Compound & Space group & System & Theory & Remark & Calculated electronic band gap [eV] \\
\hline
tantalum cobalt phosphide Ta$_{4}$CoP & P4/mcc & (101) surface, 5.7-Å-thick slab & HSE & - & 0.00 \\
Ba2SrAu6 & P6/mmm & (10-10) surface, 7.1 Å film & HISS & - & 0.00 \\
RuIr intermetallic & P$\bar{6}$m2 & (11$\bar{2}$0) surface, 6.8-Å-thick slab & HSE12s & - & 0.00 \\
barium scandium gold telluride BaScAuTe$_{3}$ & Cmcm & (110) surface, 4.2-Å-thick slab & HSEsol & doubtful: the cells may differ in a second way, such as a distortion that only some of them made, so their differences needn't come from the stated change & 1.25 \\
magnesium iridium silicide Mg$_{2}$Ir$_{2}$Si & P4/mbm & (100) surface, 6.1-Å-thick slab & r2SCAN+SOC & - & 0.00 \\
lanthanum silver silicide LaAgSi & Cmcm & - & MS1 & - & 0.00 \\
Ta3SiGe5 & C2 & - & GGA-PBEsol & - & 0.00 \\
rhodium antimonide RhSb & Pnma & (001) surface, 9.5-Å-thick slab & HSEsol & - & 0.00 \\
Ag$_{2}$CuPS$_{4}$ & I$\bar{4}$ & (100) surface, 5.5-Å-thick slab & HSE03 & - & 2.67 \\
ordered Mg$_{0.25}$Zn$_{0.25}$Hg$_{0.5}$Se$_{0.25}$Te$_{0.75}$ & Pmm2 & - & GW (G0W0 from r2SCAN) & - & 1.16 \\
ScPt$_{3}$Ga$_{3}$ intermetallic & R$\bar{3}$ & (10$\bar{1}$1) surface, 11.0-Å-thick slab & HSE & - & 0.00 \\
LiVSe2 & R3m & (11-20) surface, 6.7 Å film & r²SCAN & - & 0.34 \\
ordered Sc$_{2}$In$_{0.5}$Ga$_{0.5}$N & P$\bar{6}$m2 & (11$\bar{2}$0) surface, 8.0-Å-thick slab & BEEF-vdW & - & 0.00 \\
Pd$_{5}$Sn intermetallic & C2/m & (100) surface, 12.4-Å-thick slab & r2SCAN+SOC & - & 0.00 \\
RbCl2 & P-1 & - & GW (G0W0 from r2SCAN) & - & 5.35 \\
BaSnBi$_{2}$ intermetallic & - & (001)-oriented film, ~9 Å thick, indexed on the ordered crystal's axes, outermost Bi replaced by As & PBEsol+D3(BJ) & - & 0.00 \\